Computed values

Task: estimate the DD-PBE0 on HSE06 geometries result for a pair made of substitutional gallium and a manganese interstitial in silicon (Si) (charge +1, spin 5/2, about C3v symmetry, nucleus: Mn with 1 Ga at 2.47 Å and 9 Si at 2.52 to 2.82 Å, part of the defect and with the most spin) (remark: transition-metal guests' couplings missed their lab check; the orbital term is left out, and may be large).
Answer: isotropic hyperfine constant a of ⁵⁵Mn -76.0 MHz and axial hyperfine constant b(⁵⁵Mn) (A∥ = A_iso + 2b) -1.64 MHz

Task: estimate the r2SCAN on HSE06 geometries result for manganese at the boron position in c-boron nitride (charge -1, spin 5/2, about Td symmetry, nucleus: Mn with 4 N at 1.86 Å, part of the defect and with the most spin) (remark: transition-metal guests' couplings missed their lab check; the orbital term is left out, and may be large).
Answer: isotropic hyperfine constant a of ⁵⁵Mn -55.2 MHz and axial hyperfine constant b(⁵⁵Mn) (A∥ = A_iso + 2b) 0.00 MHz

Q: What does PBEsol on HSE06 geometries give for Mg on Ga's site next to Mn on Ga's site in wurtzite GaN (P63mc) (charge -1, spin 2, about Cs symmetry, nucleus: Mn with 4 N at 1.89 to 2.02 Å, part of the defect and with the most spin) (remark: transition-metal guests' couplings missed their lab check; the orbital term is left out, and may be large)?
A: The isotropic hyperfine constant a of ⁵⁵Mn is -84.9 MHz and the axial hyperfine constant b(⁵⁵Mn) (A∥ = A_iso + 2b) is -17.7 MHz.